- gaseous MnCl(CO), name: carbonylchloromanganese: binary-encounter-Bethe (BEB) theory on G0W0 levels//ωB97X-D3(BJ) (remark: not checked against measurements) electron-impact total ionization cross section (TICS) at 50 eV 9.42 Å², electron-impact total ionization cross section (TICS) at 70 eV 10.2 Å², electron-impact total ionization cross section (TICS) at 100 eV 10.2 Å², electron-impact total ionization cross section (TICS) at 200 eV 8.58 Å², electron-impact total ionization cross section (TICS) at 500 eV 5.35 Å², electron-impact total ionization cross section (TICS) at 1000 eV 3.33 Å²